DFT results

- amorphous SiO2 with 4.1 OH per nm², reaction O-H* + HfCp2Cl2 → O-Hf(C5H5)2Cl* + HCl (HfCp2Cl2 = dichlorobis(cyclopentadienyl)hafnium) at a full inhibitor layer of bis(dimethylamino)dimethylsilane (bound by SiMe2(NMe2)2 + H* → SiC4H12N* + C2H7N; 2.1 per nm²), 1.45 nm² cell, gas at 10 Pa: transition-state theory on rev-vdW-DF2//r²SCAN+rVV10 (remark: not checked against measurements; an unconfirmed saddle; one patch of a glass that a learned potential made; the slab has a lower form; with estimated vibrations) log10 of the net rate per site in s⁻¹, ignoring competing reactions (150 °C) -16.0, log10 of the net rate per site in s⁻¹, ignoring competing reactions (250 °C) -13.5, log10 of the net rate per site in s⁻¹, ignoring competing reactions (350 °C) -11.9
- clean molybdenum (110) surface, reaction Mo(NtBu)2(NMe2)2 → Mo(NtBu)2(NMe2)* + NMe2* (Mo(NtBu)2(NMe2)2 = bis(tert-butylimido)bis(dimethylamido)molybdenum) at a full inhibitor layer of ethanol (bound by EtOH → C2H5O* + ½ H2; 5.9 per nm²), A = 1.54 nm², P = 10 Pa: transition-state theory on rev-vdW-DF2//r²SCAN+rVV10 (remark: not checked against measurements; a product has no bond to the surface, and might desorb; an unconfirmed saddle; its electronic state is in doubt; the inhibitors move aside, over an unknown barrier; with estimated vibrations) log10 of the net rate per site in s⁻¹, ignoring competing reactions (150 °C) -38.0, log10 of the net rate per site in s⁻¹, ignoring competing reactions (250 °C) -32.2, log10 of the net rate per site in s⁻¹, ignoring competing reactions (350 °C) -28.3
- amorphous Al2O3 with 7.2 OH per 100 Å² of surface, reaction O-H* + MoCl5 → O-MoCl4* + HCl at a full inhibitor layer of (dimethylamino)trimethylsilane (bound by SiMe3(NMe2) + H* → SiC3H9* + C2H7N; 2.7 per nm²), less one molecule per cell,, A = 1.11 nm², P = 10 Pa: transition-state theory on rev-vdW-DF2//r²SCAN+rVV10 (remark: not checked against measurements; one patch of a glass that a learned potential made; the slab has a lower form; with estimated vibrations) log10 of the net rate per site in s⁻¹, ignoring competing reactions (250 °C) 4.1, log10 of the net rate per site in s⁻¹, ignoring competing reactions (400 °C) 4.1, log10 of the net rate per site in s⁻¹, ignoring competing reactions (550 °C) 4.0
- bare W(110), reaction HfCp(NMe2)3 → Hf(C5H5)(NMe2)2* + NMe2* (HfCp(NMe2)3 = (cyclopentadienyl)tris(dimethylamido)hafnium) at a full inhibitor layer of benzenethiol (bound by PhSH → C6H5* + S* + ½ H2; 2.0 per nm²), 1.48 nm² cell, gas at 10 Pa: transition-state theory on r²SCAN+rVV10 (remark: not checked against measurements; the inhibitors move aside, over an unknown barrier; the product can fall back, so it assumes a further step that takes 1 s; with estimated vibrations) log10 of the net rate per site in s⁻¹, ignoring competing reactions (150 °C) -26.5, log10 of the net rate per site in s⁻¹, ignoring competing reactions (250 °C) -25.3, log10 of the net rate per site in s⁻¹, ignoring competing reactions (350 °C) -24.4
- model native oxide of Cu: Cu2O(100), bridging OH coverage 5.6 per nm², reaction EtOH → OEt* + H* (by O-H scission; EtOH = ethanol), A = 1.43 nm², P = 10 Pa: transition-state theory on optB88-vdW//r²SCAN+rVV10 (remark: r2SCAN+rVV10 missed its lab check on sticking probabilities; the product can fall back, so it assumes a further step that takes 1 s; with estimated vibrations) log10 of the net rate per site in s⁻¹, ignoring competing reactions (150 °C) -4.2, log10 of the net rate per site in s⁻¹, ignoring competing reactions (250 °C) -6.0, log10 of the net rate per site in s⁻¹, ignoring competing reactions (350 °C) -7.3, log10 of the net rate per site in s⁻¹, ignoring competing reactions (450 °C) -8.2
- bare Cu(111), reaction SiH3(NiPr2) → SiH2(NiPr2)* + H* (SiH3(NiPr2) = (diisopropylamino)silane), 0.88 nm² cell, gas at 10 Pa: transition-state theory on r²SCAN+rVV10 (remark: this method missed its lab check on sticking probabilities; assumes that the H is carried off; no saddle was found) log10 of the net rate per site in s⁻¹, ignoring competing reactions (150 °C) 4.3, log10 of the net rate per site in s⁻¹, ignoring competing reactions (250 °C) 4.3, log10 of the net rate per site in s⁻¹, ignoring competing reactions (350 °C) 4.3, log10 of the net rate per site in s⁻¹, ignoring competing reactions (450 °C) 4.2
- amorphous HfO2 with 6.7 OH per nm², reaction O-H* + HfCp(NMe2)3 → O-Hf(C5H5)(NMe2)2* + HNMe2 (HfCp(NMe2)3 = (cyclopentadienyl)tris(dimethylamido)hafnium) at a full inhibitor layer of bis(dimethylamino)dimethylsilane (bound by SiMe2(NMe2)2 + H* → SiC4H12N* + C2H7N; 1.7 per nm²), less one molecule per cell,, 1.19 nm² cell, gas at 10 Pa: transition-state theory on ωB97M-V//r²SCAN+rVV10 (remark: not checked against measurements; from a constrained structure, not a true saddle; one patch of a glass that a learned potential made; with estimated vibrations) log10 of the net rate per site in s⁻¹, ignoring competing reactions (150 °C) 2.7, log10 of the net rate per site in s⁻¹, ignoring competing reactions (250 °C) 2.8, log10 of the net rate per site in s⁻¹, ignoring competing reactions (350 °C) 1.3
- non-crystalline Si3N4 with 4.3 surface NH2 and 4.3 surface NH per square nanometer, reaction N-H* + MoO2Cl2 → N-MoO2Cl* + HCl at a full inhibitor layer of phenol (bound by phenol → C6H5O* + H*; 1.7 per nm²), less one molecule per cell,, A = 1.16 nm², P = 10 Pa: transition-state theory on rev-vdW-DF2//r²SCAN+rVV10 (remark: not checked against measurements; its edge-sharing tetrahedra may be unusually reactive; one patch of a glass that a learned potential made; the slab has a lower form; with estimated vibrations) log10 of the net rate per site in s⁻¹, ignoring competing reactions (250 °C) 1.6, log10 of the net rate per site in s⁻¹, ignoring competing reactions (400 °C) 0.9, log10 of the net rate per site in s⁻¹, ignoring competing reactions (550 °C) 0.5